Computed values

We ran GGA-PBE on Ta$_2$O$_5$ (tantalum pentoxide) (space group No. 55) and found that its E$_f$ is -2.8 eV atom⁻¹. In experiments on Ta2O5 (phase not stated), the formation enthalpy is -488.8 kcal/mol (298 K, combustion calorimetry). When Na$_3$SI (space group No. 160) is calculated with GGA-PBE, the E$_f$ is -1.2 eV atom⁻¹. We ran r²SCAN on a two-dimensional crystal of Hf$_2$S$_3$Se (remark: doubtful: it includes the strain energy of another functional's geometry) and found that its E$_f$ is -1.7 eV atom⁻¹. When BiSb$_3$STe$_2$Se$_3$ (space group No. 8) is calculated with GGA-PBE (remark: doubtful: it includes the strain energy of another functional's geometry), the E$_f$ is -0.2 eV atom⁻¹. We ran GGA-PBEsol on SrAg$_2$O$_2$ (space group No. 141) and found that its E$_f$ is -1.2 eV atom⁻¹. When SrRuO3 (space group C2/m) is calculated with MACE-MPA-0 (machine-learned potential), the E$_f$ is -1.9 eV atom⁻¹. When Ni5AuSn2 (space group Amm2) is calculated with GGA-PBE (remark: doubtful: it includes the strain energy of another functional's geometry), the E$_f$ is -0.1 eV atom⁻¹. When WCS (space group C2/m) is calculated with DFT-LDA (remark: doubtful: it includes the strain energy of another functional's geometry), the E$_f$ is 0.1 eV atom⁻¹. We ran PBE+D3(BJ) on Zr$_2$S$_3$Se (space group No. 156) and found that its E$_f$ is -1.6 eV atom⁻¹. When Zn$_2$HfSnO$_6$ (space group No. 146) is calculated with DFT-LDA (remark: doubtful: it includes the strain energy of another functional's geometry), the E$_f$ is -2.4 eV atom⁻¹. When GeSb$_2$Se$_2$Te$_2$ (space group No. 119) is calculated with AM05 (remark: doubtful: it includes the strain energy of another functional's geometry), the E$_f$ is 0.0 eV atom⁻¹. We ran PET-OMat-S (machine-learned potential) on PbHgSSe (space group No. 160) and found that its E$_f$ is -0.2 eV atom⁻¹.